First-principles data

* Li2TlCl3 (Immm): PET-OMat-S (machine-learned potential) (remark: without LO-TO splitting) highest-frequency Γ mode without LO–TO splitting 329 1/cm
* tetragonal BaGeLi₂O₄ (#121): PBEsol (remark: without LO-TO splitting) highest-frequency Γ mode without LO–TO splitting 696 1/cm
* Au2SiTe4 (I-42m): PBEsol (remark: without LO-TO splitting) highest-frequency Γ mode without LO–TO splitting 331 1/cm
* Ta5Nb3 (P4/mmm): PET-OMAD-S (machine-learned potential) (remark: without LO-TO splitting) highest-frequency Γ mode without LO–TO splitting 192 1/cm
* Nb6Mn5Ru (Immm): r2SCAN (remark: without LO-TO splitting) highest-frequency Γ mode without LO–TO splitting 272 1/cm
* tetragonal NbPd (#123): PET-MAD-S 1.6 (machine-learned potential) (remark: without LO-TO splitting) highest-frequency Γ mode without LO–TO splitting 207 1/cm
* tetragonal Ag₄Si (#114): PET-OMat-S (machine-learned potential) (remark: without LO-TO splitting) highest-frequency Γ mode without LO–TO splitting 320 1/cm
* Mn2Fe3Co2 (C2/m): MEAM (force field) (remark: without LO-TO splitting) highest-frequency Γ mode without LO–TO splitting 294 1/cm
* rhombohedral AgBa₂Sr (#160): PBEsol (remark: without LO-TO splitting) highest-frequency Γ mode without LO–TO splitting 105 1/cm
* tetragonal Fe₄Pd₄Rh (#139): PBEsol (remark: without LO-TO splitting) highest-frequency Γ mode without LO–TO splitting 244 1/cm
* rhombohedral Ni₂PdSc₄Zn (#166): PBEsol (remark: without LO-TO splitting) highest-frequency Γ mode without LO–TO splitting 252 1/cm
* rhombohedral Co₉Nb₂Ta (#166): PBEsol (remark: without LO-TO splitting) highest-frequency Γ mode without LO–TO splitting 297 1/cm
* rhombohedral CsRhSe₂ (#160): PBEsol (remark: without LO-TO splitting) highest-frequency Γ mode without LO–TO splitting 232 1/cm
* monoclinic Al₂As₄Ba₂Mg (#12): PBEsol (remark: without LO-TO splitting) highest-frequency Γ mode without LO–TO splitting 380 1/cm
* HfZrSn2S8 (I-4m2): PBEsol (remark: without LO-TO splitting) highest-frequency Γ mode without LO–TO splitting 427 1/cm
* tetragonal Fe₄MnNi₅ (#83): PBEsol (remark: without LO-TO splitting) highest-frequency Γ mode without LO–TO splitting 305 1/cm
* triclinic F₁₂NiV₂ (#2): rVV10 (remark: without LO-TO splitting) highest-frequency Γ mode without LO–TO splitting 745 1/cm
* tetragonal C₅Ta₄W (#139): PBEsol (remark: without LO-TO splitting) highest-frequency Γ mode without LO–TO splitting 686 1/cm
* TiSnS3Se (Pm): PET-OMat-S+D3(BJ) (machine-learned potential) (remark: without LO-TO splitting) highest-frequency Γ mode without LO–TO splitting 362 1/cm
* orthorhombic Al₅CuRh₆ (#65): PET-MAD-S 1.6 (machine-learned potential) (remark: without LO-TO splitting) highest-frequency Γ mode without LO–TO splitting 388 1/cm
* Ba4AsBr5 (Immm): PBEsol (remark: without LO-TO splitting) highest-frequency Γ mode without LO–TO splitting 137 1/cm
* cubic CuHfInPt (#216): PET-OMat-S (machine-learned potential) (remark: without LO-TO splitting) highest-frequency Γ mode without LO–TO splitting 148 1/cm
* monoclinic Ni₃W₄ (#8): PBEsol (remark: without LO-TO splitting) highest-frequency Γ mode without LO–TO splitting 250 1/cm
* FeCoPtNi (R3m): r2SCAN (remark: without LO-TO splitting) highest-frequency Γ mode without LO–TO splitting 255 1/cm